* one Ar atom on free-standing monolayer 1H-WSe2 with two Se vacancies, one in each face and as close as they can be, at the transition state for passing through: r²SCAN+rVV10 (remark: bonds of the sheet break open; new bonds form within the sheet; within the noise) ν_imag along the path (sheet atoms frozen) 52 1/cm